Crystal	Symmetry	Case	Method	Surface formation energy [J m⁻²]
Mg8ZnBe7Te16	I-4	(114) surface	r²SCAN	0.37
La2Pd4GaGe3	P4mm	(102) surface	r²SCAN	1.10
Ba1 Hf4 N6(001) slab	Cmcm, orthorhombic	-	r²SCAN	1.42
F5 Na1 Te1(111) slab	Pnma, orthorhombic	-	r2SCAN+rVV10	0.30
Bi3 Sb1 Te6(100) slab	Cm, monoclinic	-	r2SCAN+D4	0.13
Ag7 Ba8 F8 In1 Te8(103) slab	I4̄m2, tetragonal	-	r2SCAN+rVV10	0.55
In11Sb3O24	P1	(111) surface	r²SCAN	0.95
Ba3ZrTi2O9	P63/mmc	(21-30) surface	r²SCAN	1.32
Cu1 Na2 Se4 Ta1(100) slab	P4̄2m, tetragonal	-	r²SCAN	0.20
Nb3 Se6 V1(0001) slab	P6₃22, hexagonal	-	r2SCAN+rVV10	0.97
Ge2 Sb2 Zr5(100) slab	Cmcm, orthorhombic	-	r²SCAN	1.12
Se15 Te1 Zn16(001) slab	Cm, monoclinic	-	r²SCAN	0.37
Bi4 Pd15 Pt1(112) slab	P4/mmm, tetragonal	-	r²SCAN	1.23
Be1 Cd3 S4(110) slab	I4̄2m, tetragonal	-	r²SCAN	0.50
Sr3MoO6	R-3	(02-21) surface	r2SCAN+rVV10	1.00
Fe1 Si2 Ta1(110) slab	Immm, orthorhombic	-	r²SCAN	2.09